Q: What does DFT-r2SCAN give for GdCoGe in Pnma?
A: The magnetic moment is 0.00 μB per atom.

Task: estimate the DFT-r2SCAN result for Tl2Sn2S5 in R3.
Answer: magnetic moment 0.00 μB per atom

Q: What does r2SCAN+U give for V2(PO4)2F3 in I4mm?
A: The magnetic moment is 0.07 μB per atom.

Q: What does DFT-r2SCAN give for BaPtBi in P-6m2?
A: The magnetic moment is 0.00 μB per atom.

Q: What does r2SCAN+U give for BeFeF4 in Cmcm?
A: The magnetic moment is 0.00 μB per atom.

Task: estimate the DFT-r2SCAN result for Yb2Ga in Pnma.
Answer: magnetic moment 0.00 μB per atom

Task: estimate the DFT-r2SCAN result for Cs4AgAu3 in P4/mmm.
Answer: magnetic moment 0.00 μB per atom

Q: What does r2SCAN+rVV10 give for RbNi4O8 in Cmcm (remark: the magnetic order is undecided)?
A: The magnetic moment is 0.08 μB per atom.

Task: estimate the r2SCAN+rVV10 result for Rb2LiVBr6 in C2/m (remark: the magnetic order is undecided).
Answer: magnetic moment 0.00 μB per atom

Q: What does r2SCAN+D4 give for Si2O3Cl2 in R-3?
A: The magnetic moment is 0.00 μB per atom.

Task: estimate the r2SCAN+U result for BaFe2O4 in R3.
Answer: magnetic moment 0.00 μB per atom

Task: estimate the r2SCAN+U result for Cu3Ni2Au2O8 in P-1.
Answer: magnetic moment 0.07 μB per atom

Q: What does r2SCAN+rVV10 give for molybdenum(III) bromide in P63/mcm?
A: The magnetic moment is 0.00 μB per atom.

Task: estimate the r2SCANh result for CsAuS2 in C2/c.
Answer: magnetic moment 0.00 μB per atom

Task: estimate the r2SCAN+rVV10 result for C4Cl4 in P-1.
Answer: magnetic moment 0.00 μB per atom

Task: estimate the DFT-r2SCAN result for ScNiGe in Pnma.
Answer: magnetic moment 0.00 μB per atom

Task: estimate the r2SCAN+rVV10 result for LaBN2 in R-3c.
Answer: magnetic moment 0.00 μB per atom

Task: estimate the DFT-r2SCAN result for CoRu2Be3 in P63/mmc.
Answer: magnetic moment 0.05 μB per atom

Q: What does r2SCAN+U give for Li3Co5O10 in C2/m?
A: The magnetic moment is 0.00 μB per atom.

Q: What does DFT-PBE give for Cs2TiTe3 in C2/m?
A: The magnetic moment is 0.00 μB per atom.

Q: What does r2SCAN+rVV10 give for MgSiSe3 in P21?
A: The magnetic moment is 0.00 μB per atom.

Q: What does DFT-r2SCAN give for MnRhIr in Pnma?
A: The magnetic moment is 0.00 μB per atom.

Task: estimate the DFT-HSE06 result for Sr18Dy7Ga5O36 in P-3 (remark: 4f moments left out).
Answer: magnetic moment 0.00 μB per atom

Task: estimate the DFT-PBE result for Zn2TiO4 in Imma.
Answer: magnetic moment 0.00 μB per atom